First-principles data

HfZrVS6 (P3m1, #156) (with the lattice vectors of HfZrVSe6) was studied in DFT-PBEsol, where its calculated energy gap equals 0.0 eV.
Within DFT-PBEsol, ordered Mg0.5Zn0.5O (P-4m2, #115) is found to have a lowest ω_opt(Γ) (< 0 if imaginary) of 181.2 cm^-1, a mean electronic dielectric constant ε_∞ of 3.803 and a mean long-wavelength refractive index of 1.950.